Calculated properties

cubic ordered Mg$_{0.25}$Zn$_{0.75}$Se (P-43m), In-for-Mg substitution, ordered alloy by DD-RSH-CAM -> closest indium–selenium distance, charge state +1 2.56 Å, displacement of In from the lattice site in charge state +1 0.01 Å, closest indium–selenium distance, charge state -1 2.74 Å, displacement of In from the lattice site in charge state -1 1.37 Å